DFT results

## Co11Ir3 (space group P-6m2), gold replacing cobalt (site 5 of 6), 9.09% Au doping
LDA results
DOS within ~0.4 eV of EF: 1.265 states/eV per atom
DOS spin polarization near EF: -17.06 %
total spin moment ms of the cell: 14.54 Bohr magnetons
largest on-site spin moment: 1.583 Bohr magnetons

## Ba2NbO6Tm (space group Fm-3m), cesium replacing barium, on 1 of 8 sublattice sites
HISS results
remark: doubtful: the cells may be in different spin or electronic states, so their differences needn't come from the stated change
DOS within ~0.4 eV of EF: 0.279 states/eV per atom

## ZrAu6Ag (space group C2/m)
HSE06 results
DOS within ~0.4 eV of EF: 0.321 states/eV per atom

## Ru5Sc4V (space group P4/mmm), neutral ruthenium-on-vanadium antisite defect, periodic cell with 40 atoms
r2SCAN results
DOS within ~0.4 eV of EF: 0.676 states/eV per atom

## Al4AsN2P (space group P3m1)
EV93 results
DOS within ~0.4 eV of EF: 0.038 states/eV per atom

## AuCaO6Pt2 (space group C2/m), boron replacing oxygen (3-fold site), on 1 of 18 sublattice sites
PBEsol results
DOS within ~0.4 eV of EF: 0.216 states/eV per atom

## Bi3In3Zr10 (space group P-62m)
PBEsol results
DOS within ~0.4 eV of EF: 0.710 states/eV per atom

## Co5Ge3 (space group Cmmm), neutral cobalt-on-germanium antisite defect (10-fold site), periodic cell with 32 atoms
PBEsol results
DOS within ~0.4 eV of EF: 0.884 states/eV per atom
DOS spin polarization near EF: -21.41 %
total spin moment ms of the cell: 9.51 Bohr magnetons
largest on-site spin moment: 1.864 Bohr magnetons

## Ge2P2PdSi (space group P1)
WC results
DOS within ~0.4 eV of EF: 0.138 states/eV per atom

## GaGeLaZn2 (space group Cmme), antimony replacing germanium, on 1 of 6 sublattice sites
r2SCAN results
DOS within ~0.4 eV of EF: 0.266 states/eV per atom

## Ti2AsPSe8 (space group C2/m)
LDA results
DOS within ~0.4 eV of EF: 0.424 states/eV per atom

## NTi
r2SCAN results
DOS within ~0.4 eV of EF: 0.410 states/eV per atom

## VCoGe (space group Pnma)
BEEF-vdW results
DOS within ~0.4 eV of EF: 0.911 states/eV per atom

## Au (space group C2/m), substitutional copper (site 2 of 2), on 1 of 27 sublattice sites
HSE03 results
remark: doubtful
DOS within ~0.4 eV of EF: 0.212 states/eV per atom

## CCeCr2Si2 (space group P4/mmm), neutral chromium vacancy, periodic cell with 24 atoms
HSE03 results
DOS within ~0.4 eV of EF: 0.505 states/eV per atom

## filled skutterudite BaGe12Pt4
r2SCAN results
DOS within ~0.4 eV of EF: 0.474 states/eV per atom

## Al5Co2 (space group P6_3/mmc), ruthenium replacing aluminum (next to 6 Al and 6 Co), on 1 of 20 sublattice sites
HSE06 results
DOS within ~0.4 eV of EF: 0.303 states/eV per atom

## Co3Ni3Pt2 (space group Pmmm)
r2SCAN results
DOS within ~0.4 eV of EF: 0.866 states/eV per atom
DOS spin polarization near EF: -68.96 %
largest on-site spin moment: 2.107 Bohr magnetons

## C4NbTaTi2 (space group Pmmm), neutral carbon vacancy (next to 2 Ta and 4 Ti), periodic cell with 32 atoms
r2SCAN results
DOS within ~0.4 eV of EF: 0.292 states/eV per atom

## CaIrLaSr2 (space group P4/mmm)
PBEsol results
DOS within ~0.4 eV of EF: 0.770 states/eV per atom

## ScRhNi4 (space group F-43m), neutral Sc vacancy, 24-atom cell
HISS results
remark: doubtful: the cells may be in different spin or electronic states, so their differences needn't come from the stated change
DOS within ~0.4 eV of EF: 0.356 states/eV per atom
DOS spin polarization near EF: -34.76 %
total spin moment ms of the cell: 14.95 Bohr magnetons
largest on-site spin moment: 0.966 Bohr magnetons

## Ca3Ge4Ir4 (space group I-43m)
HSE06 results
DOS within ~0.4 eV of EF: 0.364 states/eV per atom

## Ag3InLa2Zn4 (space group P-4m2)
r2SCAN results
DOS within ~0.4 eV of EF: 0.651 states/eV per atom

## As5Mo4P3 (space group Cm), selenium replacing arsenic (site 3 of 5), on 1 of 15 sublattice sites
rev-vdW-DF2 results
DOS within ~0.4 eV of EF: 0.393 states/eV per atom